Computed values

rev-vdW-DF2 predicts that the reaction Ni(CH2CHCH2)2* + H* → Ni(CH2CHCH2)* + CH3CHCH2* on the Al/Ni-terminated NiAl(110) surface has a Ni-C separation at the saddle point for the dissociating bond of 2.34 Å, a length of the forming C-H bond in the transition state of 1.50 Å, a magnitude of the TS imaginary frequency with the slab atoms held fixed of 821 1/cm, a net Bader charge of the adsorbate at the transition state of -0.86 e and a zero-point energy correction to the forward activation energy of 0.00 eV.